Simulation summary

We ran LDA+U on rhombohedral TiNa3F7 [No. 160] (remark: doubtful) and found that its harmonic mean of the directional hole effective masses is 3.836 mₑ. When orthorhombic ordered Sc0.625Al0.375N [No. 47] is calculated with r2SCAN meta-GGA, the harmonic mean of the directional hole effective masses is 0.351 mₑ. We ran r2SCAN meta-GGA on Mg2Cd2STe3 [Cm] and found that its harmonic mean of the directional hole effective masses is 0.381 mₑ. When hexagonal YHCl2 [No. 194] is calculated with r²SCAN+D3(BJ), the harmonic mean of the directional hole effective masses is 2.035 mₑ, the Hill-averaged shear modulus GH is 19.47 GPa, the Young's modulus (Voigt–Reuss–Hill average) is 48.18 GPa, the elastic stiffness coefficient c11 is 116.8 GPa and the elastic stiffness coefficient c12 is 28.17 GPa. We ran DFT (PBEsol) on Cs4ZnAsP [R3m] and found that its harmonic mean of the directional hole effective masses is 1.056 mₑ, its Hill-averaged shear modulus GH is 6.37 GPa, its Young's modulus (Voigt–Reuss–Hill average) is 16.58 GPa, its ω_max(Γ) of the simulation cell is 388.9 cm^-1, its excess enthalpy over a mechanical mixture of R-3m Cs4ZnAs2 and R-3m Cs4ZnP2 is 0.732 meV/atom and its νH is 0.301. When tetragonal ordered Cs0.5K0.25Rb0.25CaSb [No. 107] is calculated with DFT-LDA, the harmonic mean of the directional hole effective masses is 0.760 mₑ, the Hill-averaged shear modulus GH is 9.25 GPa, the Young's modulus (Voigt–Reuss–Hill average) is 24.28 GPa, the ω_max(Γ) of the simulation cell is 228.8 cm^-1, the excess enthalpy over a mechanical mixture of P4mm CsRbCa2Sb2 and P4mm CsKCa2Sb2 is 0.089 meV/atom and the νH is 0.313. When rhombohedral YIn2ScN4 [No. 160] is calculated with mBEEF, the harmonic mean of the directional hole effective masses is 0.442 mₑ. We ran DFT (PBEsol) on monoclinic ScAcK2Se4 [No. 10] and found that its harmonic mean of the directional hole effective masses is 0.452 mₑ, its Hill-averaged shear modulus GH is 21.98 GPa, its Young's modulus (Voigt–Reuss–Hill average) is 55.01 GPa, its νH is 0.252 and its speed of sound (longitudinal, polycrystalline) is 3.762 km/s. When orthorhombic RbH2SI [No. 51] is calculated with r²SCAN+D3(BJ)-ATM, the harmonic mean of the directional hole effective masses is 1.379 mₑ and the ω_max(Γ) of the simulation cell is 2522 cm^-1. When Rb3AuI4 [Cmmm] is calculated with TASK, the harmonic mean of the directional hole effective masses is 1.499 mₑ. We ran PBEsol+D3 on cubic Mg4SeO3 [No. 221] and found that its harmonic mean of the directional hole effective masses is 0.613 mₑ, its Hill-averaged shear modulus GH is 82.91 GPa, its Young's modulus (Voigt–Reuss–Hill average) is 198.4 GPa, its ω_max(Γ) of the simulation cell is 574.0 cm^-1, its νH is 0.196 and its speed of sound (longitudinal, polycrystalline) is 7.688 km/s. When tetragonal Al2GaAs2Sb [No. 119] is calculated with TASK, the harmonic mean of the directional hole effective masses is 0.232 mₑ. We ran r²SCAN+SOC on K2MnCl4Br2 [I4/mmm] and found that its harmonic mean of the directional hole effective masses is 1.373 mₑ, its largest on-site spin moment is 3.132 Bohr magnetons and its largest single-atom μ_orb (magnitude) is 0.004 Bohr magnetons. When NaIF6 [R-3] is calculated with r²SCAN+D3(BJ)-ATM, the harmonic mean of the directional hole effective masses is 2.721 mₑ. We ran MS-B86bl on monoclinic Bi3GaSe3Te3 [No. 6] (remark: doubtful: the gap is so narrow that the bands may be inverted) and found that its harmonic mean of the directional hole effective masses is 0.278 mₑ. We ran DFT (PBEsol) on orthorhombic Mg3SrBaO5 [No. 44] and found that its harmonic mean of the directional hole effective masses is 0.792 mₑ and its ω_max(Γ) of the simulation cell is 605.3 cm^-1. We ran PBEsol+D4 on cubic ordered Mg0.75Hg0.25S [No. 215] and found that its harmonic mean of the directional hole effective masses is 0.529 mₑ, its Hill-averaged shear modulus GH is 16.87 GPa, its Young's modulus (Voigt–Reuss–Hill average) is 46.30 GPa, its elastic stiffness coefficient c11 is 72.51 GPa and its elastic stiffness coefficient c12 is 54.54 GPa. We ran DFT-LDA on trigonal CdPbTe2 [No. 156] and found that its harmonic mean of the directional hole effective masses is 0.566 mₑ. We ran LMBJ on rhombohedral Al2MgBa2O6 [No. 166] and found that its harmonic mean of the directional hole effective masses is 1.465 mₑ. We ran r2SCAN meta-GGA on rhombohedral ordered Zn0.2Cd0.8Se [No. 160] and found that its harmonic mean of the directional hole effective masses is 0.253 mₑ. We ran DFT (PBEsol) on rhombohedral NbLu2LiO6 [No. 146] (remark: doubtful) and found that its harmonic mean of the directional hole effective masses is 2.143 mₑ. We ran r²SCAN+rVV10 on Mg2Hg2Se3Te [P3m1] and found that its harmonic mean of the directional hole effective masses is 0.154 mₑ. When rhombohedral TlRb2NaI6 [No. 148] is calculated with DFT (PBEsol) (remark: doubtful), the harmonic mean of the directional hole effective masses is 1.466 mₑ. We ran BEEF-vdW on monoclinic ordered Sn0.5Ge0.25Si0.25O2 [No. 12] and found that its harmonic mean of the directional hole effective masses is 1.514 mₑ.